Relaxed structures from a DFT study of an Al vacancy near the interface of pseudomorphic Al0.5Ga0.5N on GaN(0001)

They can include metastable forms and reference structures, such as a clean host or a free molecule. Learned potentials proposed many of the starting structures, and made any amorphous part.

A periodic cell (Al39Ga120N160, charge +1), relaxed in r2SCAN:
319
Lattice="12.7344 0 0 0 11.0283 0 0 0 25.6158" pbc="T T T"
N 0.005 1.837 0.727
N 3.184 1.835 0.681
N 6.371 1.837 0.727
N 9.551 1.835 0.683
N 1.593 4.592 0.681
N 4.779 4.594 0.727
N 7.959 4.593 0.683
N 11.147 4.594 0.729
N 0.001 7.35 0.683
N 6.368 7.35 0.683
N 3.188 7.352 0.727
N 9.555 7.352 0.729
N 1.596 10.109 0.727
N 4.776 10.107 0.681
N 7.963 10.109 0.728
N 11.143 10.107 0.683
Ga 1.6 0.92 1.348
Ga 4.773 0.914 1.335
Ga 7.967 0.92 1.348
Ga 11.14 0.914 1.336
Ga 0.008 3.677 1.348
Ga 3.181 3.671 1.335
Ga 6.375 3.677 1.348
Ga 9.548 3.671 1.336
Ga 1.589 6.428 1.335
Ga 4.784 6.434 1.347
Ga 7.956 6.429 1.336
Ga 11.151 6.434 1.349
Ga 3.192 9.192 1.348
Ga 6.364 9.186 1.336
Ga 9.559 9.192 1.349
Ga 12.732 9.185 1.336
N 1.595 0.918 3.303
N 4.775 0.916 3.295
N 7.963 0.919 3.304
N 11.143 0.916 3.297
N 0.004 3.675 3.304
N 3.183 3.673 3.295
N 6.371 3.676 3.303
N 9.551 3.674 3.296
N 1.591 6.43 3.296
N 4.779 6.433 3.303
N 7.959 6.431 3.297
N 11.146 6.433 3.305
N 0 9.188 3.297
N 3.187 9.19 3.303
N 6.367 9.188 3.296
N 9.554 9.19 3.304
Ga 0.001 1.835 3.931
Ga 3.186 1.836 3.933
Ga 6.368 1.836 3.93
Ga 9.553 1.837 3.935
Ga 1.594 4.593 3.934
Ga 4.776 4.593 3.93
Ga 7.962 4.594 3.934
Ga 11.143 4.593 3.931
Ga 3.184 7.349 3.93
Ga 0.003 7.351 3.935
Ga 6.369 7.351 3.935
Ga 9.551 7.35 3.932
Ga 1.592 10.107 3.931
Ga 4.777 10.108 3.935
Ga 7.96 10.107 3.931
Ga 11.145 10.108 3.936
N 0.003 1.836 5.889
N 3.186 1.837 5.889
N 6.369 1.836 5.888
N 9.554 1.837 5.891
N 1.595 4.594 5.891
N 4.777 4.594 5.888
N 7.962 4.595 5.89
N 11.145 4.595 5.889
N 3.185 7.349 5.888
N 0.003 7.351 5.892
N 6.369 7.351 5.891
N 9.553 7.351 5.89
N 1.593 10.108 5.889
N 4.778 10.108 5.891
N 7.961 10.107 5.889
N 11.145 10.108 5.892
Ga 1.595 0.917 6.525
Ga 4.778 0.918 6.524
Ga 7.962 0.917 6.524
Ga 11.146 0.918 6.525
Ga 0.002 3.674 6.523
Ga 3.187 3.673 6.524
Ga 6.371 3.675 6.521
Ga 9.554 3.676 6.525
Ga 1.595 6.431 6.525
Ga 4.778 6.431 6.524
Ga 7.962 6.433 6.525
Ga 11.145 6.432 6.526
Ga 0.003 9.189 6.526
Ga 3.185 9.187 6.523
Ga 6.371 9.189 6.525
Ga 9.553 9.189 6.527
N 1.594 0.918 8.483
N 4.776 0.918 8.479
N 7.962 0.917 8.481
N 11.145 0.918 8.48
N 0 3.676 8.48
N 3.185 3.673 8.48
N 6.369 3.677 8.476
N 9.553 3.676 8.48
N 1.592 6.432 8.481
N 4.775 6.432 8.482
N 7.96 6.434 8.48
N 11.143 6.433 8.483
N 0 9.19 8.481
N 3.183 9.186 8.478
N 6.369 9.189 8.479
N 9.552 9.191 8.484
Ga 0.001 1.838 9.116
Ga 3.187 1.837 9.12
Ga 6.368 1.839 9.112
Ga 9.553 1.84 9.116
Ga 1.593 4.593 9.114
Ga 4.777 4.591 9.114
Ga 7.961 4.596 9.115
Ga 11.142 4.595 9.12
Ga 3.183 7.349 9.121
Ga 0.001 7.352 9.118
Ga 6.369 7.351 9.116
Ga 9.55 7.352 9.12
Ga 1.593 10.105 9.116
Ga 4.775 10.106 9.112
Ga 7.958 10.108 9.121
Ga 11.145 10.11 9.119
N 3.191 1.837 11.083
N 6.373 1.842 11.063
N 9.556 1.841 11.068
N 12.732 1.842 11.07
N 1.591 4.594 11.064
N 4.78 4.591 11.066
N 7.966 4.598 11.069
N 11.141 4.596 11.076
N 3.181 7.344 11.079
N 0.002 7.354 11.07
N 6.369 7.351 11.069
N 9.549 7.353 11.076
N 1.593 10.103 11.068
N 4.775 10.102 11.059
N 7.955 10.108 11.078
N 11.146 10.113 11.072
Ga 1.601 0.918 11.719
Ga 4.781 0.914 11.731
Ga 7.962 0.922 11.705
Ga 11.145 0.92 11.718
Ga 0.003 3.679 11.709
Ga 3.186 3.67 11.738
Ga 6.373 3.678 11.703
Ga 9.552 3.676 11.717
Ga 1.589 6.428 11.721
Ga 4.778 6.428 11.708
Ga 7.959 6.434 11.717
Ga 11.144 6.436 11.707
Ga 0.001 9.19 11.72
Ga 3.186 9.187 11.706
Ga 6.362 9.189 11.718
Ga 9.553 9.193 11.708
N 1.41 0.818 13.605
N 4.984 0.766 13.612
N 3.154 3.915 13.621
N 8.02 0.936 13.655
N 11.092 0.904 13.68
N 0.021 3.703 13.663
N 6.409 3.7 13.658
N 9.52 3.663 13.682
N 1.54 6.438 13.683
N 7.936 6.412 13.682
N 4.82 6.471 13.658
N 11.165 6.45 13.659
N 3.212 9.198 13.66
N 6.352 9.15 13.681
N 9.582 9.209 13.659
N 12.681 9.153 13.681
Ga 6.374 1.852 14.285
Al 9.553 1.856 14.276
Ga 12.729 1.863 14.296
Al 1.567 4.613 14.28
Ga 4.789 4.596 14.286
Al 7.965 4.598 14.268
Ga 11.136 4.602 14.282
Ga 3.18 7.342 14.276
Al 6.383 7.342 14.275
Ga 9.551 7.356 14.28
Al 12.716 7.352 14.273
Ga 1.591 10.087 14.289
Al 4.778 10.076 14.277
Ga 7.959 10.111 14.276
Al 11.14 10.113 14.268
N 9.516 1.825 16.166
N 0.013 1.86 16.245
N 6.406 1.86 16.239
N 1.547 4.584 16.172
N 4.813 4.62 16.241
N 7.927 4.577 16.163
N 11.168 4.614 16.241
N 6.339 7.332 16.166
N 12.693 7.332 16.166
N 3.211 7.367 16.237
N 9.579 7.371 16.238
N 1.613 10.113 16.242
N 4.742 10.078 16.169
N 7.987 10.129 16.235
N 11.105 10.093 16.163
N 3.146 1.823 16.412
Al 1.562 0.903 16.791
Ga 4.783 0.906 16.78
Al 7.966 0.922 16.805
Ga 11.124 0.914 16.813
Ga 3.175 3.695 16.786
Al 6.374 3.682 16.807
Ga 9.541 3.675 16.814
Al 12.732 3.682 16.812
Ga 1.578 6.436 16.811
Al 4.782 6.442 16.805
Ga 7.953 6.428 16.813
Al 11.141 6.436 16.808
Al 3.184 9.189 16.806
Ga 6.364 9.182 16.811
Al 9.553 9.193 16.803
Ga 12.715 9.18 16.811
N 1.611 0.931 18.706
N 7.995 0.939 18.698
N 0.031 3.698 18.703
N 6.403 3.697 18.7
N 4.811 6.457 18.699
N 11.174 6.453 18.701
N 3.216 9.208 18.699
N 9.584 9.211 18.697
N 4.754 0.896 18.77
N 11.106 0.9 18.77
N 3.152 3.673 18.775
N 9.518 3.658 18.771
N 1.556 6.42 18.77
N 7.928 6.414 18.77
N 6.338 9.169 18.768
N 12.697 9.17 18.769
Al 3.178 1.836 19.303
Ga 6.38 1.844 19.336
Al 9.544 1.836 19.339
Ga 12.731 1.846 19.339
Al 1.58 4.6 19.336
Ga 4.788 4.605 19.338
Al 7.956 4.594 19.34
Ga 11.145 4.602 19.342
Al 6.365 7.349 19.338
Al 12.725 7.35 19.339
Ga 3.19 7.354 19.339
Ga 9.557 7.358 19.34
Ga 1.596 10.102 19.338
Al 4.773 10.098 19.332
Ga 7.967 10.113 19.339
Al 11.135 10.106 19.339
N 3.149 1.817 21.211
N 9.515 1.817 21.231
N 1.557 4.575 21.229
N 7.924 4.574 21.231
N 6.332 7.331 21.23
N 12.699 7.331 21.231
N 4.741 10.089 21.226
N 11.107 10.088 21.23
N 0.031 1.855 21.3
N 6.399 1.855 21.298
N 4.807 4.613 21.299
N 11.173 4.613 21.302
N 3.215 7.37 21.299
N 9.582 7.37 21.301
N 1.623 10.126 21.298
N 7.991 10.127 21.299
Al 1.599 0.922 21.86
Ga 4.765 0.915 21.86
Al 7.964 0.92 21.868
Ga 11.132 0.912 21.867
Al 0.004 3.679 21.867
Ga 3.176 3.667 21.861
Al 6.373 3.679 21.867
Ga 9.542 3.67 21.869
Ga 1.583 6.429 21.867
Al 4.781 6.436 21.868
Ga 7.951 6.428 21.868
Al 11.146 6.435 21.87
Al 3.189 9.191 21.865
Ga 6.361 9.184 21.866
Al 9.555 9.191 21.869
Ga 12.724 9.184 21.867
N 1.63 0.939 23.758
N 4.742 0.898 23.822
N 7.996 0.939 23.763
N 11.11 0.898 23.826
N 0.037 3.695 23.763
N 3.151 3.654 23.822
N 6.404 3.695 23.762
N 9.518 3.655 23.828
N 1.559 6.412 23.826
N 7.926 6.412 23.827
N 4.812 6.452 23.763
N 11.179 6.453 23.765
N 3.221 9.21 23.761
N 6.334 9.169 23.825
N 9.588 9.21 23.764
N 12.702 9.169 23.826
Ga 0.007 1.839 24.389
Al 3.183 1.835 24.397
Ga 6.373 1.839 24.389
Al 9.549 1.835 24.399
Al 1.591 4.591 24.397
Ga 4.781 4.596 24.389
Al 7.958 4.592 24.399
Ga 11.149 4.597 24.391
Al 6.366 7.349 24.398
Al 12.733 7.349 24.399
Ga 3.19 7.353 24.389
Ga 9.557 7.354 24.392
Ga 1.598 10.111 24.389
Al 4.774 10.107 24.397
Ga 7.965 10.111 24.391
Al 11.141 10.106 24.399

A periodic cell (Al39Ga120N160, charge +1), relaxed in r2SCAN:
319
Lattice="12.7344 0 0 0 11.0283 0 0 0 25.6158" pbc="T T T"
N 0.001 1.837 0.731
N 3.18 1.835 0.684
N 6.366 1.838 0.726
N 9.547 1.835 0.683
N 1.589 4.592 0.685
N 4.775 4.594 0.725
N 7.954 4.593 0.679
N 11.143 4.594 0.731
N 3.184 7.352 0.727
N 6.364 7.35 0.679
N 9.55 7.352 0.729
N 12.731 7.35 0.686
N 1.592 10.11 0.73
N 4.772 10.107 0.682
N 7.959 10.109 0.726
N 11.14 10.107 0.687
Ga 4.769 0.915 1.339
Ga 7.963 0.921 1.35
Ga 11.136 0.915 1.341
Ga 3.178 3.672 1.34
Ga 6.372 3.678 1.349
Ga 9.543 3.672 1.338
Ga 1.586 6.429 1.339
Ga 4.781 6.435 1.348
Ga 7.952 6.429 1.338
Ga 6.361 9.185 1.337
Ga 12.729 9.187 1.342
Ga 1.596 0.921 1.354
Ga 0.004 3.678 1.354
Ga 11.146 6.436 1.352
Ga 3.188 9.193 1.351
Ga 9.554 9.192 1.351
N 1.599 0.922 3.31
N 4.779 0.92 3.297
N 7.967 0.922 3.302
N 11.147 0.921 3.301
N 0.006 3.678 3.309
N 3.187 3.676 3.298
N 6.376 3.68 3.301
N 9.554 3.677 3.296
N 1.595 6.435 3.296
N 4.783 6.437 3.3
N 7.963 6.434 3.295
N 11.149 6.437 3.305
N 0.005 9.193 3.302
N 3.19 9.194 3.306
N 6.372 9.191 3.294
N 9.558 9.194 3.304
Ga 0.006 1.84 3.935
Ga 3.192 1.841 3.935
Ga 6.375 1.841 3.927
Ga 9.557 1.842 3.933
Ga 1.599 4.599 3.931
Ga 4.783 4.598 3.926
Ga 7.966 4.599 3.933
Ga 11.145 4.598 3.93
Ga 0.006 7.354 3.934
Ga 3.19 7.353 3.927
Ga 6.375 7.355 3.932
Ga 9.555 7.355 3.932
Ga 1.598 10.112 3.935
Ga 4.785 10.111 3.93
Ga 7.965 10.111 3.93
Ga 11.148 10.112 3.934
N 0.015 1.843 5.902
N 3.198 1.844 5.898
N 6.384 1.844 5.883
N 9.565 1.845 5.891
N 1.603 4.604 5.889
N 4.791 4.602 5.882
N 7.973 4.601 5.889
N 11.152 4.603 5.89
N 0.011 7.358 5.892
N 3.196 7.355 5.885
N 6.382 7.357 5.887
N 9.562 7.359 5.891
N 1.604 10.117 5.902
N 4.792 10.112 5.887
N 7.973 10.115 5.888
N 11.154 10.115 5.894
Ga 1.609 0.927 6.525
Ga 4.799 0.922 6.51
Ga 7.973 0.924 6.521
Ga 11.15 0.923 6.517
Ga 0.01 3.69 6.512
Ga 3.2 3.691 6.51
Ga 6.381 3.682 6.517
Ga 9.562 3.683 6.523
Ga 1.605 6.443 6.52
Ga 4.791 6.439 6.517
Ga 7.972 6.438 6.522
Ga 11.152 6.441 6.523
Ga 0.008 9.194 6.517
Ga 3.204 9.19 6.511
Ga 6.385 9.194 6.519
Ga 9.561 9.196 6.525
N 1.619 0.932 8.523
N 4.811 0.922 8.464
N 7.985 0.925 8.48
N 11.157 0.925 8.482
N 0.012 3.696 8.476
N 3.204 3.699 8.465
N 6.387 3.684 8.471
N 9.569 3.683 8.482
N 1.607 6.447 8.477
N 4.796 6.444 8.474
N 7.979 6.441 8.478
N 11.158 6.446 8.486
N 0.012 9.197 8.482
N 3.21 9.19 8.474
N 6.392 9.197 8.474
N 9.572 9.201 8.488
Ga 6.397 1.848 9.114
Ga 9.566 1.849 9.118
Ga 3.257 1.875 9.071
Ga 12.726 1.868 9.065
Ga 1.613 4.611 9.107
Ga 4.802 4.608 9.112
Ga 7.975 4.604 9.111
Ga 11.151 4.611 9.114
Ga 3.207 7.349 9.113
Ga 0.017 7.358 9.116
Ga 6.388 7.361 9.111
Ga 9.562 7.363 9.116
Ga 1.616 10.082 9.064
Ga 4.806 10.115 9.108
Ga 7.976 10.118 9.118
Ga 11.159 10.119 9.12
N 1.603 4.613 11.049
N 4.802 10.107 11.048
N 6.4 1.848 11.056
N 9.594 1.849 11.08
N 0.024 1.861 11.084
N 3.253 1.87 11.059
N 4.8 4.601 11.055
N 7.985 4.605 11.067
N 11.159 4.611 11.078
N 0.023 7.382 11.079
N 3.201 7.354 11.075
N 6.392 7.358 11.063
N 9.567 7.368 11.078
N 1.623 10.111 11.082
N 7.982 10.119 11.078
N 11.177 10.132 11.088
Ga 1.657 0.95 11.283
Ga 7.981 0.932 11.707
Ga 11.171 0.934 11.726
Ga 0.027 3.717 11.691
Ga 6.385 3.68 11.694
Ga 9.565 3.689 11.711
Ga 1.61 6.441 11.715
Ga 4.804 6.429 11.702
Ga 7.975 6.438 11.71
Ga 11.16 6.456 11.696
Ga 0.022 9.21 11.722
Ga 3.237 9.189 11.689
Ga 6.39 9.192 11.716
Ga 9.572 9.206 11.707
Ga 4.825 0.912 11.769
Ga 3.203 3.706 11.761
N 4.957 0.771 13.624
N 0.034 3.747 13.65
N 6.42 3.695 13.648
N 3.133 3.874 13.623
N 3.262 9.195 13.647
N 8.07 0.944 13.655
N 11.224 0.946 13.711
N 9.543 3.673 13.685
N 7.961 6.408 13.68
N 1.544 6.475 13.682
N 4.846 6.462 13.653
N 11.188 6.491 13.654
N 6.399 9.126 13.68
N 9.634 9.235 13.664
N 0.041 9.252 13.707
Ga 6.367 1.825 14.234
Al 1.611 4.64 14.243
Ga 4.764 4.56 14.236
Al 4.844 10.1 14.236
Al 9.575 1.861 14.268
Al 7.961 4.591 14.257
Ga 11.127 4.647 14.277
Ga 3.218 7.31 14.261
Al 6.398 7.333 14.26
Al 0.006 7.38 14.27
Ga 9.556 7.375 14.273
Ga 7.979 10.122 14.26
Al 11.179 10.143 14.288
Ga 12.687 2.024 14.417
Ga 1.717 9.969 14.4
N 2.337 1.409 14.879
N 2.976 1.737 15.949
N 1.495 4.589 16.149
N 4.728 10.027 16.143
N 6.358 1.84 16.218
N 9.487 1.82 16.162
N 4.771 4.576 16.22
N 7.904 4.561 16.157
N 11.145 4.614 16.238
N 3.2 7.345 16.229
N 6.327 7.303 16.16
N 12.674 7.327 16.163
N 9.566 7.367 16.235
N 7.975 10.12 16.229
N 11.095 10.091 16.178
N 12.681 1.859 16.319
N 1.585 10.065 16.303
Ga 4.774 0.831 16.722
Ga 3.106 3.721 16.744
Al 7.929 0.912 16.791
Al 6.343 3.658 16.786
Ga 9.513 3.671 16.813
Al 12.699 3.712 16.848
Ga 1.561 6.434 16.809
Al 4.77 6.408 16.79
Ga 7.94 6.41 16.806
Al 11.119 6.432 16.81
Al 3.201 9.145 16.834
Ga 12.664 9.138 16.849
Ga 6.362 9.152 16.798
Al 9.529 9.184 16.805
Al 1.393 0.808 16.883
Ga 11.045 0.898 16.852
N 1.596 0.924 18.705
N 4.698 0.89 18.696
N 7.969 0.93 18.686
N 3.119 3.628 18.709
N 0.007 3.695 18.72
N 6.382 3.684 18.681
N 4.792 6.435 18.684
N 11.159 6.447 18.7
N 3.203 9.189 18.709
N 9.568 9.203 18.697
N 11.08 0.889 18.792
N 9.499 3.649 18.768
N 1.541 6.405 18.765
N 7.912 6.404 18.763
N 6.318 9.16 18.756
N 12.678 9.159 18.79
Al 3.162 1.825 19.324
Ga 6.343 1.831 19.312
Al 9.511 1.83 19.349
Al 1.57 4.582 19.337
Ga 4.762 4.579 19.316
Al 7.931 4.583 19.334
Ga 3.18 7.332 19.347
Al 6.345 7.336 19.331
Ga 9.537 7.349 19.344
Al 4.756 10.098 19.325
Ga 7.946 10.105 19.337
Ga 12.7 1.848 19.365
Ga 11.117 4.6 19.356
Al 12.71 7.331 19.355
Ga 1.586 10.078 19.363
Al 11.11 10.093 19.361
N 3.132 1.808 21.209
N 9.495 1.811 21.233
N 1.547 4.564 21.222
N 7.906 4.566 21.223
N 6.315 7.323 21.22
N 12.686 7.321 21.237
N 4.726 10.087 21.213
N 11.092 10.08 21.241
N 0.015 1.849 21.306
N 6.375 1.844 21.275
N 4.786 4.6 21.277
N 11.157 4.607 21.306
N 3.202 7.361 21.298
N 9.567 7.363 21.3
N 1.609 10.119 21.304
N 7.975 10.12 21.294
Al 1.585 0.915 21.875
Ga 4.751 0.907 21.866
Al 7.942 0.914 21.867
Ga 11.112 0.906 21.88
Ga 3.163 3.661 21.869
Al 6.354 3.668 21.859
Ga 9.522 3.665 21.876
Al 12.726 3.676 21.876
Ga 1.572 6.418 21.876
Al 4.768 6.423 21.865
Ga 7.934 6.42 21.868
Al 11.131 6.43 21.88
Al 3.181 9.185 21.871
Ga 6.343 9.177 21.864
Al 9.537 9.185 21.877
Ga 12.709 9.175 21.882
N 1.621 0.936 23.762
N 4.731 0.895 23.82
N 7.983 0.936 23.758
N 11.099 0.895 23.83
N 3.141 3.649 23.821
N 0.029 3.693 23.765
N 6.393 3.69 23.752
N 9.507 3.652 23.828
N 1.55 6.407 23.828
N 4.804 6.446 23.757
N 7.915 6.408 23.822
N 11.17 6.45 23.768
N 3.213 9.206 23.76
N 6.323 9.166 23.819
N 9.577 9.207 23.766
N 12.693 9.166 23.831
Al 3.174 1.832 24.405
Ga 6.363 1.837 24.393
Al 9.537 1.832 24.404
Ga 12.732 1.837 24.399
Al 1.583 4.588 24.406
Ga 4.773 4.592 24.393
Al 7.946 4.589 24.4
Ga 11.139 4.594 24.398
Ga 3.184 7.35 24.394
Al 6.356 7.346 24.399
Al 12.724 7.346 24.407
Ga 9.546 7.351 24.398
Ga 1.591 10.108 24.398
Al 4.766 10.103 24.402
Ga 7.954 10.108 24.394
Al 11.131 10.103 24.407

A periodic cell (Al39Ga120N160, charge +2, net moment 1 μB), relaxed in r2SCAN:
319
Lattice="12.7344 0 0 0 11.0283 0 0 0 25.6158" pbc="T T T"
N 0.001 1.839 0.728
N 3.181 1.837 0.683
N 6.368 1.839 0.728
N 9.548 1.837 0.684
N 1.589 4.593 0.683
N 4.776 4.596 0.728
N 7.956 4.594 0.684
N 11.144 4.596 0.729
N 3.184 7.353 0.729
N 6.365 7.351 0.684
N 9.552 7.353 0.73
N 12.732 7.351 0.684
N 1.593 10.11 0.728
N 4.773 10.108 0.683
N 7.96 10.11 0.729
N 11.14 10.108 0.684
Ga 1.597 0.922 1.344
Ga 4.77 0.915 1.332
Ga 7.964 0.922 1.345
Ga 11.138 0.915 1.333
Ga 0.006 3.678 1.345
Ga 3.178 3.672 1.332
Ga 6.372 3.678 1.344
Ga 9.546 3.672 1.332
Ga 1.587 6.429 1.332
Ga 4.781 6.435 1.344
Ga 7.954 6.43 1.333
Ga 11.148 6.436 1.345
Ga 3.189 9.193 1.344
Ga 6.362 9.187 1.332
Ga 9.556 9.193 1.345
Ga 12.729 9.187 1.333
N 1.592 0.921 3.302
N 4.772 0.919 3.295
N 7.959 0.921 3.303
N 11.139 0.919 3.295
N 0 3.678 3.303
N 3.18 3.676 3.295
N 6.367 3.678 3.302
N 9.547 3.676 3.295
N 1.588 6.433 3.295
N 4.776 6.435 3.302
N 7.956 6.433 3.295
N 11.143 6.436 3.303
N 3.184 9.193 3.302
N 6.364 9.19 3.295
N 9.551 9.192 3.303
N 12.731 9.19 3.296
Ga 3.181 1.84 3.934
Ga 6.363 1.838 3.93
Ga 9.549 1.84 3.934
Ga 12.73 1.838 3.931
Ga 1.589 4.597 3.934
Ga 4.771 4.596 3.93
Ga 7.957 4.597 3.933
Ga 11.138 4.596 3.93
Ga 3.179 7.352 3.929
Ga 6.365 7.354 3.934
Ga 9.546 7.353 3.932
Ga 12.732 7.354 3.934
Ga 1.587 10.11 3.931
Ga 4.773 10.111 3.934
Ga 7.955 10.11 3.931
Ga 11.14 10.111 3.934
N 0.001 1.839 5.887
N 3.185 1.839 5.889
N 6.368 1.838 5.886
N 9.552 1.84 5.889
N 1.593 4.597 5.888
N 4.776 4.596 5.886
N 7.961 4.597 5.888
N 11.142 4.597 5.887
N 0.001 7.354 5.889
N 3.184 7.353 5.885
N 6.369 7.353 5.889
N 9.551 7.354 5.888
N 1.592 10.11 5.887
N 4.777 10.11 5.889
N 7.96 10.11 5.887
N 11.143 10.11 5.889
Ga 1.594 0.92 6.527
Ga 4.778 0.92 6.526
Ga 7.961 0.919 6.526
Ga 11.145 0.92 6.527
Ga 0.001 3.677 6.524
Ga 3.186 3.677 6.526
Ga 6.37 3.677 6.523
Ga 9.553 3.677 6.527
Ga 1.594 6.435 6.526
Ga 4.777 6.434 6.525
Ga 7.961 6.434 6.527
Ga 11.144 6.434 6.528
Ga 0.002 9.191 6.527
Ga 3.185 9.19 6.525
Ga 6.37 9.191 6.526
Ga 9.553 9.191 6.529
N 1.593 0.92 8.481
N 4.776 0.92 8.478
N 7.961 0.92 8.479
N 11.143 0.92 8.478
N 3.184 3.678 8.477
N 6.37 3.679 8.474
N 9.552 3.678 8.478
N 12.733 3.678 8.476
N 1.592 6.436 8.477
N 4.776 6.436 8.478
N 7.96 6.435 8.479
N 11.142 6.435 8.481
N 0 9.192 8.478
N 3.184 9.189 8.477
N 6.37 9.191 8.477
N 9.551 9.193 8.482
Ga 3.185 1.841 9.117
Ga 6.368 1.841 9.116
Ga 9.551 1.84 9.12
Ga 12.731 1.841 9.118
Ga 1.589 4.598 9.115
Ga 4.777 4.597 9.116
Ga 7.96 4.598 9.119
Ga 11.14 4.596 9.123
Ga 0 7.355 9.121
Ga 3.182 7.352 9.124
Ga 6.367 7.354 9.12
Ga 9.549 7.354 9.124
Ga 1.591 10.107 9.119
Ga 4.775 10.108 9.116
Ga 7.957 10.111 9.124
Ga 11.143 10.112 9.123
N -0.001 1.843 11.068
N 3.191 1.842 11.076
N 6.37 1.843 11.063
N 9.556 1.842 11.069
N 1.59 4.597 11.06
N 4.781 4.595 11.063
N 7.965 4.599 11.069
N 11.141 4.597 11.075
N 3.182 7.347 11.077
N 0.003 7.355 11.07
N 6.371 7.354 11.069
N 9.55 7.355 11.076
N 1.595 10.106 11.068
N 4.776 10.106 11.06
N 7.957 10.111 11.077
N 11.148 10.114 11.073
Ga 1.605 0.925 11.697
Ga 4.774 0.921 11.712
Ga 7.96 0.924 11.71
Ga 11.146 0.923 11.722
Ga 0.004 3.679 11.708
Ga 3.186 3.673 11.711
Ga 6.371 3.678 11.705
Ga 9.551 3.676 11.72
Ga 1.59 6.429 11.722
Ga 4.78 6.431 11.71
Ga 7.96 6.434 11.72
Ga 11.145 6.437 11.71
Ga 0.003 9.192 11.723
Ga 3.188 9.189 11.709
Ga 6.364 9.191 11.722
Ga 9.554 9.195 11.712
N 1.417 0.818 13.598
N 4.967 0.773 13.612
N 3.154 3.916 13.611
N 8.007 0.94 13.658
N 11.099 0.906 13.684
N 0.019 3.702 13.661
N 6.41 3.7 13.657
N 9.52 3.661 13.683
N 1.545 6.431 13.684
N 7.936 6.414 13.683
N 4.82 6.464 13.66
N 11.168 6.452 13.66
N 3.216 9.194 13.661
N 6.351 9.155 13.684
N 9.583 9.211 13.661
N 12.694 9.163 13.684
Al 9.552 1.844 14.272
Ga 6.389 1.859 14.293
Ga 12.712 1.865 14.302
Al 1.553 4.615 14.288
Ga 4.806 4.603 14.293
Al 7.966 4.598 14.27
Ga 11.134 4.602 14.284
Ga 3.184 7.338 14.282
Al 6.38 7.347 14.273
Ga 9.551 7.358 14.282
Al 12.721 7.354 14.273
Ga 1.602 10.074 14.301
Al 4.777 10.065 14.287
Ga 7.96 10.114 14.28
Al 11.143 10.115 14.269
N 9.516 1.822 16.166
N 0.015 1.859 16.247
N 6.406 1.859 16.242
N 1.546 4.582 16.173
N 4.814 4.618 16.243
N 7.927 4.576 16.166
N 11.169 4.612 16.242
N 6.338 7.331 16.167
N 12.695 7.331 16.167
N 3.212 7.365 16.241
N 9.579 7.37 16.24
N 1.616 10.111 16.247
N 4.743 10.075 16.172
N 7.988 10.128 16.239
N 11.107 10.091 16.165
N 3.148 1.817 16.38
Al 1.56 0.9 16.8
Ga 4.79 0.9 16.792
Al 7.966 0.921 16.808
Ga 11.124 0.913 16.815
Ga 3.176 3.697 16.792
Al 6.373 3.679 16.812
Ga 9.541 3.672 16.814
Al 12.733 3.679 16.817
Ga 1.579 6.434 16.815
Al 4.782 6.439 16.808
Ga 7.953 6.427 16.813
Al 11.142 6.434 16.809
Al 3.186 9.187 16.815
Ga 6.365 9.18 16.814
Al 9.553 9.193 16.805
Ga 12.716 9.179 16.814
N 1.612 0.931 18.704
N 7.994 0.938 18.702
N 0.03 3.696 18.708
N 6.402 3.696 18.705
N 4.81 6.454 18.703
N 11.174 6.452 18.703
N 3.216 9.207 18.706
N 9.583 9.209 18.701
N 4.751 0.894 18.77
N 11.106 0.899 18.773
N 3.15 3.667 18.77
N 9.517 3.656 18.773
N 1.556 6.416 18.773
N 7.927 6.413 18.773
N 6.337 9.169 18.773
N 12.697 9.169 18.773
Ga 0 1.842 19.341
Al 3.177 1.834 19.315
Ga 6.375 1.841 19.338
Al 9.543 1.834 19.34
Al 1.584 4.594 19.338
Ga 4.782 4.6 19.338
Al 7.954 4.591 19.34
Ga 11.146 4.599 19.342
Al 6.363 7.348 19.339
Al 12.726 7.348 19.34
Ga 3.19 7.353 19.341
Ga 9.556 7.356 19.339
Ga 1.595 10.107 19.34
Al 4.771 10.102 19.337
Ga 7.966 10.112 19.339
Al 11.134 10.105 19.339
N 3.146 1.816 21.22
N 9.513 1.817 21.235
N 1.554 4.574 21.233
N 7.923 4.574 21.235
N 6.331 7.33 21.234
N 12.697 7.33 21.235
N 4.739 10.087 21.233
N 11.105 10.088 21.234
N 0.028 1.855 21.304
N 6.397 1.855 21.302
N 4.805 4.612 21.302
N 11.171 4.612 21.305
N 3.213 7.368 21.304
N 9.58 7.369 21.303
N 1.621 10.124 21.303
N 7.989 10.126 21.303
Al 1.595 0.921 21.861
Ga 4.763 0.914 21.859
Al 7.961 0.92 21.867
Ga 11.132 0.912 21.865
Al 0.002 3.677 21.866
Ga 3.173 3.667 21.859
Al 6.369 3.677 21.866
Ga 9.54 3.67 21.866
Ga 1.581 6.427 21.865
Al 4.778 6.434 21.867
Ga 7.949 6.427 21.865
Al 11.144 6.434 21.868
Al 3.186 9.191 21.866
Ga 6.357 9.184 21.864
Al 9.553 9.191 21.867
Ga 12.723 9.184 21.865
N 1.626 0.939 23.763
N 4.739 0.899 23.825
N 7.992 0.938 23.766
N 11.107 0.898 23.829
N 0.033 3.696 23.766
N 3.147 3.655 23.826
N 6.4 3.696 23.766
N 9.515 3.655 23.83
N 1.556 6.412 23.829
N 7.923 6.413 23.829
N 4.809 6.452 23.766
N 11.176 6.453 23.767
N 3.217 9.21 23.765
N 6.331 9.17 23.829
N 9.584 9.21 23.767
N 12.698 9.17 23.829
Ga 0.003 1.839 24.384
Al 3.179 1.835 24.393
Ga 6.369 1.839 24.384
Al 9.546 1.835 24.395
Al 1.588 4.592 24.393
Ga 4.777 4.596 24.384
Al 7.954 4.592 24.395
Ga 11.145 4.596 24.386
Al 6.362 7.35 24.394
Al 12.73 7.35 24.395
Ga 3.186 7.354 24.385
Ga 9.553 7.354 24.386
Ga 1.594 10.111 24.384
Al 4.771 10.107 24.393
Ga 7.961 10.111 24.386
Al 11.138 10.107 24.395
